First-principles data

## K3Na2Ag3Sn4O12 [C2/m]
DFT (r2SCAN) results
theoretical density: 5.61 g/cm³
signed distance to the hull of all other phases (positive above): -3 meV/atom
cohesive energy per atom: 4.08 eV atom⁻¹

## RbPd$_{3}$GeSi [Ima2]
DFT (r2SCAN) results
theoretical density: 7.40 g/cm³
signed distance to the hull of all other phases (positive above): 53 meV/atom
cohesive energy per atom: 4.08 eV atom⁻¹
electronic DOS g(E$_{F}$): 0.17 per eV per atom

## RuTeSe [Pmn2$_{1}$]
DFT (r2SCAN) results
theoretical density: 8.21 g/cm³
signed distance to the hull of all other phases (positive above): 24 meV/atom
cohesive energy per atom: 4.14 eV atom⁻¹

## Ag5Hf2F13 [P1]
r²SCAN+rVV10 results
theoretical density: 6.79 g/cm³
signed distance to the hull of all other phases (positive above): 53 meV/atom
cohesive energy per atom: 4.66 eV atom⁻¹

## SrCuSbSeS$_{2}$ [Pmn2$_{1}$]
r²SCAN+rVV10 results
theoretical density: 4.84 g/cm³
signed distance to the hull of all other phases (positive above): 7 meV/atom
cohesive energy per atom: 3.98 eV atom⁻¹

## Zr$_{4}$Co$_{2}$N [Fd$\bar{3}$m]
DFT (r2SCAN) results
theoretical density: 7.33 g/cm³
signed distance to the hull of all other phases (positive above): 55 meV/atom
cohesive energy per atom: 6.01 eV atom⁻¹
electronic DOS g(E$_{F}$): 0.52 per eV per atom

## NaCl-type strontium sulfide
r²SCAN+rVV10 results
theoretical density: 3.65 g/cm³
signed distance to the hull of all other phases (positive above): -387 meV/atom
cohesive energy per atom: 5.00 eV atom⁻¹
experiment: density = 3.643 g/cm³, cohesive energy = 4.65 eV per atom (from formation heats)

## LiNiCuZnSb$_{2}$ [P4/nmm]
r²SCAN+rVV10 results
theoretical density: 7.23 g/cm³
signed distance to the hull of all other phases (positive above): 62 meV/atom
cohesive energy per atom: 3.24 eV atom⁻¹
electronic DOS g(E$_{F}$): 0.33 per eV per atom

## Ba11As4Se5 [C2]
DFT (r2SCAN) results
theoretical density: 5.03 g/cm³
signed distance to the hull of all other phases (positive above): 45 meV/atom
cohesive energy per atom: 4.15 eV atom⁻¹

## Li$_{4}$Ag$_{9}$Te$_{2}$ [P$\bar{3}$]
DFT (r2SCAN) results
theoretical density: 6.76 g/cm³
signed distance to the hull of all other phases (positive above): 163 meV/atom
cohesive energy per atom: 2.76 eV atom⁻¹
electronic DOS g(E$_{F}$): 0.22 per eV per atom

## SrScZn3 [R-3m]
r²SCAN+rVV10 results
theoretical density: 4.69 g/cm³
signed distance to the hull of all other phases (positive above): 10 meV/atom
cohesive energy per atom: 2.58 eV atom⁻¹
electronic DOS g(E$_{F}$): 0.61 per eV per atom

## ScZrW$_{2}$MoC$_{5}$ [Pm]
DFT (r2SCAN) results
theoretical density: 9.91 g/cm³
signed distance to the hull of all other phases (positive above): 21 meV/atom
cohesive energy per atom: 7.37 eV atom⁻¹
electronic DOS g(E$_{F}$): 0.37 per eV per atom

## cupric oxide (CuO) [P4$_{2}$/mmc]
r²SCAN+U+rVV10 results
theoretical density: 6.18 g/cm³
signed distance to the hull of all other phases (positive above): 14 meV/atom
experiment: CuO (C2/c): density = 6.5 g/cm³ (298 K)

## zirconium monotelluride (ZrTe) [R$\bar{3}$m]
DFT (r2SCAN) results
theoretical density: 6.27 g/cm³
signed distance to the hull of all other phases (positive above): 476 meV/atom
cohesive energy per atom: 4.54 eV atom⁻¹
electronic DOS g(E$_{F}$): 0.67 per eV per atom

## behierite (tantalum borate)
DFT (r2SCAN) results
theoretical density: 8.00 g/cm³
signed distance to the hull of all other phases (positive above): -68 meV/atom
cohesive energy per atom: 7.18 eV atom⁻¹
experiment: density = 7.86 g/cm³ (behierite)

## Cr$_{3}$MoO$_{6}$ [R3]
r²SCAN+U results
theoretical density: 5.63 g/cm³
signed distance to the hull of all other phases (positive above): 15 meV/atom

## CuCoVO6 [P21]
DFT (r2SCAN) results
theoretical density: 5.35 g/cm³
signed distance to the hull of all other phases (positive above): 119 meV/atom
cohesive energy per atom: 4.78 eV atom⁻¹

## Al$_{2}$GeO$_{5}$ [Pnma]
DFT (r2SCAN) results
theoretical density: 3.91 g/cm³
signed distance to the hull of all other phases (positive above): 31 meV/atom
cohesive energy per atom: 5.89 eV atom⁻¹

## Mn$_{4}$Co$_{4}$Rh$_{4}$SnSb$_{3}$ [P$\bar{4}$3m]
DFT (r2SCAN) results
theoretical density: 9.62 g/cm³
signed distance to the hull of all other phases (positive above): 43 meV/atom
cohesive energy per atom: 4.38 eV atom⁻¹
electronic DOS g(E$_{F}$): 0.20 per eV per atom

## dibismuth trimolybdenum dodecaoxide (Bi$_{2}$Mo$_{3}$O$_{12}$) [Pbcn]
DFT (r2SCAN) results
theoretical density: 4.02 g/cm³
signed distance to the hull of all other phases (positive above): 23 meV/atom
cohesive energy per atom: 5.15 eV atom⁻¹
experiment: Bi2Mo3O12 (P21/c): density = 5.95 g/cm³

## Ba3Nd2Ag2O5Te2 [Cmc21]
DFT (r2SCAN) results
theoretical density: 6.55 g/cm³
signed distance to the hull of all other phases (positive above): 48 meV/atom

## Sr$_{2}$CoNbO$_{6}$ [Fm$\bar{3}$m]
DFT (r2SCAN) results
theoretical density: 6.00 g/cm³
signed distance to the hull of all other phases (positive above): -17 meV/atom
cohesive energy per atom: 5.92 eV atom⁻¹

## KZr$_{2}$S$_{3}$ [P$\bar{3}$m1]
DFT (r2SCAN) results
theoretical density: 4.17 g/cm³
signed distance to the hull of all other phases (positive above): 36 meV/atom
cohesive energy per atom: 5.27 eV atom⁻¹
electronic DOS g(E$_{F}$): 0.24 per eV per atom

## barium stannate (BaSnO$_{3}$) [P6$_{3}$/mmc]
DFT (r2SCAN) results
theoretical density: 6.88 g/cm³
signed distance to the hull of all other phases (positive above): 30 meV/atom
cohesive energy per atom: 5.20 eV atom⁻¹
experiment: BaSnO3 (cubic, Pm-3m): density = 7.24 g/cm³ (298 K)